{"formula": "chlorine-covered silicon (001) 2×1 surface", "case": "reaction GeH4(g) + Cl* → GeH3* + HCl(g) (exchange with a surface group; the two bonds swap partners) at a surface Ge atom next to Si, 2.36 nm² cell", "xc": "ωB97M-V//r2SCAN+rVV10", "remark": "not checked against measurements", "energy barrier measured from the adsorbed state [eV]": 1.60, "relative energy of the transition state (zero = separated reactants) [eV]": 1.44, "reverse barrier height with respect to the products in their adsorbed state [eV]": 1.33}
{"formula": "cubic SiC (3C, F-43m) with 3.12% of the silicon atoms replaced by bismuth (1.5×10²¹ cm⁻³)", "case": "periodic array of neutral dopants, at the undoped r2SCAN lattice, no spin-orbit coupling", "xc": "LAK on r2SCAN geometries", "remark": "not checked against measurements", "zone-folding-corrected Fermi velocity ratio v_F(doped)/v_F(undoped band)": 0.99, "retained spectral weight (unfolded band, Fermi surface) [%]": 97, "Bi contribution to the band at the Fermi level [%]": 4.7, "projected weight of the undoped band on the atom to be replaced, at the Fermi surface [%]": 2.3}
{"formula": "wurtzite ZnO", "sg": "P63mc, hexagonal", "case": "Cu substituting for Zn complexed with N substituting for O, charge 0, spin 1, about C1 symmetry, nucleus: Cu with 1 N at 1.82 Å and 3 O at 1.98 to 2.02 Å, part of the defect and with the most spin", "xc": "PBEsol on HSE06 geometries", "remark": "transition-metal guests' couplings missed their lab check; the orbital term is left out, and may be large", "axial hyperfine parameter b of copper-63 (A∥ = a_iso + 2b) [MHz]": 102}
{"formula": "amorphous In-Ga-Zn-O (In:Ga:Zn = 1:3:2)", "case": "O atom (bonded to 1 Ga and 2 Zn; 2.99 Å from the defect) at an O vacancy holding one H (charge +1; as H on metal; the missing O was bonded to 2 Ga and 1 Zn; nearest metals Ga at 1.9 Å, Zn at 1.9 Å, Ga at 2.4 Å, Ga at 3.7 Å and Zn at 3.9 Å)", "xc": "r²SCAN", "remark": "such values missed their lab check; a learned potential made the glass; the sign means little, as η is near 1", "oxygen-17 quadrupolar coupling C_Q [MHz]": 4.02, "asymmetry parameter of the nuclear quadrupole interaction": 0.90}
{"formula": "TaN", "sg": "P-6m2", "case": "randomly placed Ta vacancies, 5.9 per 100 lattice sites, or 12% of the Ta sites, atoms at rest, averaged over directions", "xc": "LDA + Kubo-Greenwood on PBEsol geometries", "remark": "not checked against measurements; unreliable and perhaps mostly an artifact, as the method gives even the perfect crystal a sizable resistivity; the host has few or slow carriers, so it may be off severalfold", "residual electrical resistivity [micro-ohm cm]": 519, "residual electrical resistivity normalized by defect concentration [μΩ cm per % of sites]": 88}
{"formula": "gas-phase dissociative ionization e⁻ + WOCl4(PMe3) → WCl4(PMe3) + O⁺ + 2 e⁻", "xc": "r2SCAN-D4//ωB97X-D3(BJ)", "remark": "not checked against measurements", "thermochemical reaction threshold ΔE(0 K) [eV]": 19.50}
{"formula": "SiCl2/NiAl(110), clean surface", "case": "coverage 1.08 per nm², intact", "xc": "r2SCAN+rVV10", "d_min(Si_ads-Ni_surf) [Å]": 2.24, "maximum change in Si–Cl bond length upon adsorption [Å]": 0.011}
{"formula": "amorphous HfO2 with 6.7 OH per nm²", "case": "reaction O-H* + Hf(NMe2)4 → O-Hf(NMe2)3* + HNMe2 (Hf(NMe2)4 = tetrakis(dimethylamido)hafnium) at a full inhibitor layer of iodoethane (bound by EtI → C2H5* + I*; 1.7 per nm²), less one molecule per cell,, 1.19 nm² cell, gas at 10 Pa", "xc": "transition-state theory on r2SCAN+rVV10", "remark": "not checked against measurements; one patch of a glass that a learned potential made; other bonds change too; with estimated vibrations", "activation energy of the reaction from the adsorbed state, from the local Arrhenius slope at 250 °C [eV]": 0.47, "log10(ν / s⁻¹) of the reaction out of the adsorbed state at 250 °C": 13.1, "log10(k/s⁻¹) from the adsorbed state at 250 °C": 8.6, "log10 of the rate constant of the reverse reaction in s⁻¹ at 250 °C": 5.0, "Arrhenius-form activation energy for release of the gaseous product from the surface at 250 °C [eV]": 0.67, "log10 of the pre-exponential factor for product desorption in s⁻¹ at 250 °C": 19.2}
{"formula": "the reaction cyclo[C(CH2CH3)(O)CHCHCHCH]* → cyclo[C(CH2CH3)(O)CHCCHCH]* + H* on Ir(211)", "xc": "r2SCAN+rVV10//rev-vdW-DF2", "remark": "not checked against measurements", "reaction energy at infinite separation of the adsorbed species [eV]": 0.40}
{"formula": "reactant complex of the gas-phase reaction Si(CH3)2(N(CH3)2)2 + HOSiH2OSiH2OH → Si(CH3)2(N(CH3)2)(OSiH2OSiH2OH) + HN(CH3)2", "case": "singlet; path: proton relay through the neighboring OH; second reactant: a molecular model of a pair of neighbouring silanols; surface modeled: silica", "xc": "PBE0-D3(BJ)//ωB97X-D3(BJ)", "remark": "not checked against measurements", "H(298 K) − ΣH(free reactants, 298 K) [kJ mol⁻¹]": -64.8}
{"formula": "TaBr5_ads → TaBr4_ads + Br_ads on silicon-terminated TaSi2(10-12)", "xc": "optB88-vdW//rev-vdW-DF2", "remark": "the same calculation in rev-vdW-DF2 missed its lab check", "energy barrier for the surface reaction from the adsorbed initial state [eV]": 0.13, "transition-state energy referenced to the vapor-phase reactant [eV]": -1.86}
{"formula": "complex of one oxygen vacancy and 2 hydrogen atoms near the a-Al2O3/a-In3GaZn2O8 interface", "case": "2.6 Å into the amorphous In3GaZn2O8 from interface 1", "xc": "HSE", "remark": "one site in one model; the passivant doesn't stay bonded at the defect", "net magnetic moment (spin only) in charge state +3 [μ_B]": 1, "largest local magnetic moment by Hirshfeld analysis, on In, charge state +3 [μ_B]": 0.53}
{"formula": "Σ33 (714)[11-2] symmetric tilt grain boundary in CsCl-type RuAl", "xc": "r2SCAN + Landauer transport", "remark": "this method missed its lab check on pure metals' clean boundaries", "specific resistance [fΩ m²]": 1.18, "R̄ [%]": 61.4, "ballistic Landauer conductance per unit area [×10¹⁵ S/m²]": 0.5199}
{"formula": "S–Cl pair (neutral atoms, isolated)", "case": "lowest electronic state found, head-on collision, by centre-of-mass energy", "xc": "scalar-relativistic r2SCAN", "remark": "not checked against measurements", "turning-point distance for a collision energy of 1 eV [Å]": 1.548, "turning-point distance for a collision energy of 3 eV [Å]": 1.488, "turning-point distance for a collision energy of 10 eV [Å]": 1.357, "turning-point distance for a collision energy of 30 eV [Å]": 1.179, "turning-point distance for a collision energy of 100 eV [Å]": 0.936, "turning-point distance for a collision energy of 300 eV [Å]": 0.666}
{"formula": "gaseous MoCp(CO)", "case": "name: carbonyl(cyclopentadienyl)molybdenum", "xc": "ωB97M-V//ωB97X-D3(BJ)", "remark": "a ground state's spin is unsure", "multiplicity of the most stable spin state": 2}
{"formula": "transition state of the gas-phase reaction Si(CH3)3(NHSi(CH3)3) + cyclo[NHSiH2NHSiH2] → Si(CH3)3(NHSiH2NHSiH2NHSi(CH3)3)", "case": "singlet path; second reactant: a molecular model of a silazane ring of two Si; surface modeled: silicon nitride", "xc": "ωB97X-D3(BJ)", "absolute frequency of the imaginary mode [1/cm]": 110, "sum of Hirshfeld charges on the atoms of the first reactant [e]": 0.10}
{"formula": "amorphous Ta2O5 with 4.7 OH per nm²", "case": "Hf(NO3)4 adsorbed, 1.27 nm² cell, gas at 10 Pa", "xc": "transition-state theory on r2SCAN+rVV10", "remark": "not checked against measurements; one patch of a glass that a learned potential made; the slab has a lower form", "log10 of the equilibrium fractional coverage by the intact molecule at 250 °C, ignoring reactions": 0.0}
{"formula": "a 3-atom Cu cluster on bare Si(100), with buckled dimers (p(2×2))", "case": "lowest form found, unreacted with the surface", "xc": "rev-vdW-DF2", "remark": "the same calculation in r2SCAN+rVV10 missed its lab check", "binding energy per atom relative to isolated adatoms (positive = bound) [eV]": 0.24, "energy per atom relative to the bulk metal [eV]": 0.48, "cohesive energy per atom of the adsorbed cluster, including its bonding to the surface, vs. free atoms (positive = bound) [eV]": 3.12}
{"formula": "substitutional titanium on an ruthenium site in a-Ru70Ta30", "case": "mean over sites", "xc": "r²SCAN", "remark": "a learned potential made the glass", "q_Bader(Ti) [e]": 1.29, "QTAIM atomic volume of Ti [Å³]": 9.3, "local moment on the Ti atom [μ_B]": 0.0, "distance between Ti and the closest atom [Å]": 2.45}
{"formula": "a single Cu adatom on Mo(110) under 3% of biaxial tension", "xc": "transition-state theory on PBEsol with r2SCAN+rVV10's prefactor", "remark": "not checked against measurements", "Γ_hop per path in the easiest direction at 25 °C [s⁻¹]": 1.3e+07, "Γ_hop per path in the easiest direction at 100 °C [s⁻¹]": 1.3e+08, "Γ_hop per path in the easiest direction at 250 °C [s⁻¹]": 1.7e+09, "Γ_hop per path in the easiest direction at 400 °C [s⁻¹]": 7.1e+09}
{"formula": "t-phase ZrO2 (P42/nmc) with 3.12% Sr (cation-site basis) and 1.56% compensating O vacancies (O-site basis)", "case": "clamped to the polar phase's (001) plane at +1% biaxial strain, in its own lowest orientation, one quasi-random Zr31SrO63 cell", "xc": "LDA", "remark": "not checked against measurements; the tetragonal cell is distorted, and is tetragonal only on average", "pseudocubic short-axis length [Å]": 5.025, "intermediate-length cell edge in the pseudocubic setting [Å]": 5.071, "pseudocubic long-axis length [Å]": 5.275}
{"formula": "pristine (0001) face of the α polymorph of Al2O3", "case": "ordered monolayer of the thiol C11H24S (R-SH → RS* + H*, R = undecyl, H* on a surface anion), 3.41 molecules per nm², 2 per cell", "xc": "rev-vdW-DF2", "remark": "this kind of calculation missed its lab check; such tilts were far too large", "average angle between the molecular tails and the surface normal [degrees]": 52.5}
{"formula": "Si(110) with an overlayer of SiO2", "case": "O vacancy (charge 0; 4.7 Å into the amorphous SiO2 from the interface; nearest its centre are Si at 1.1 Å, Si at 1.4 Å and O at 2.1 Å) in a stack", "xc": "PBEsol on HSE06 geometries", "remark": "atoms' shifts narrowly missed their lab check; one small model of the interface", "defect-induced initial-state O 1s core-level shift for one atom 2.5 Å from the defect center [eV]": -0.03, "defect-induced initial-state O 1s core-level shift for one atom 2.6 Å from the defect center [eV]": -0.05, "defect-induced initial-state O 1s core-level shift for one atom 3.0 Å from the defect center [eV]": 0.06, "defect-induced initial-state Si 2p core-level shift for one atom 3.0 Å from the defect center [eV]": -0.02, "defect-induced initial-state O 1s core-level shift for one atom 3.1 Å from the defect center [eV]": 0.00, "defect-induced initial-state Si 2p core-level shift for one atom 3.3 Å from the defect center [eV]": -0.02}
{"formula": "SrTiO3–SrHfO3 perovskite superlattice with (110) orientation", "case": "1 and 1 cation planes in turn, stress-free, space group P21, pseudocubic axes a ≤ b", "xc": "r2SCAN+rVV10", "remark": "not checked against measurements; omits the quantum motion that keeps real SrTiO3 non-polar", "polar displacement parallel to a averaged over titanium sites [Å]": 0.000, "mean Ti polar displacement along the b axis [Å]": 0.000, "average c-axis polar displacement of titanium atoms [Å]": 0.181}